Simulation summary

Crystal	Space group	Case	Functional	Remark	Result
CoNi3AgCd3	P4mm	-	PET-OMat-S (machine-learned potential)	-	ΔE_f 0.20 eV/atom
rhombohedral ordered Cd0.5Zn0.5Se	R3m, rhombohedral	-	PBEsol	-	theoretical density 5.513 g/cm^3; mean distance to the closest neighbouring atom 2.492 Å; cell parameter a 4.137 Å; c-axis length 20.47 Å; mean distance d_avg of the 4 nearest atoms from the Se site 2.545 Å
CuAlGeSe4	I-4	+2% biaxial strain in the (100) plane	PBEsol	doubtful	conduction-band effective mass 0.14 m_0
tetragonal Bi2 Ga1 Tl1	P4/mmm, tetragonal	-	SCAN	-	volume 28.8 A^3/atom